SiGe [Pmma, #51], shear strain of +1.8% between the [010] and [100] directions by GFN1-xTB (tight binding) → lowest optical phonon at the zone centre (negative if imaginary) 82.18 cm⁻¹
CuGaSTe [Pmm2, #25] by PET-MAD-S 1.6 (machine-learned potential) → volume 23 Å³/atom
Fe₇Ni [P6̄m2, #187] by MEAM (force field) (remark: without LO-TO splitting) → highest zone-center phonon frequency 262 cm-1
PbSi5C5Sn [Cm] by DFT-PBEsol → density of states within about 0.4 eV of the Fermi level 0.177 states/eV per atom
RuCuAl₂ [P4/mmm, #123], (100)-plane biaxial strain: -3% by PET-OMat-S (machine-learned potential) (remark: without LO-TO splitting) → highest zone-center phonon frequency 447 cm-1
RuNi₂Pb [Fm3̄m, #225] by PET-OMat-S (machine-learned potential) → elastic constant C11 127.6 GPa, elastic constant C12 166.0 GPa, elastic constant C44 68.77 GPa
NaLiTa₂O₆ [Fm3̄m, #225] by DFT-PBE (remark: doubtful) → hole mass (harmonic mean over directions) 1.600 m_e
Si₂GeN₄ [P2₁/m, #11] by GLLB-SC → hole mass (harmonic mean over directions) 1.246 m_e